wurtzite aluminum nitride, sulfur–germanium complex (S$_{N}$–Ge$_{Al}$), charge -1, spin 1/2, about Cs symmetry, nucleus: Al with 4 N at 1.86 to 1.91 Å, 4.79 Å from the atom with the most spin, mean of 3 alike by HSE06 (remark: the isotropic part lacks core polarization) -> principal ²⁷Al hyperfine coupling of smallest magnitude 12.9 MHz, intermediate-magnitude principal value of the ²⁷Al hyperfine tensor 13.0 MHz, ²⁷Al principal hyperfine constant A$_{ii}$ (largest in magnitude) 15.5 MHz
α-Al2O3 (R-3c), C on O's site next to interstitial Cu, charge +1, spin 1, about C1 symmetry, nucleus: Al with 5 O at 1.84 to 2.10 Å and 1 C at 1.97 Å, 1.97 Å from the atom with the most spin by HSE06 (remark: the isotropic part lacks core polarization) -> principal ²⁷Al hyperfine coupling of smallest magnitude 10.8 MHz, intermediate-magnitude principal value of the ²⁷Al hyperfine tensor 11.8 MHz, ²⁷Al principal hyperfine constant A$_{ii}$ (largest in magnitude) 21.6 MHz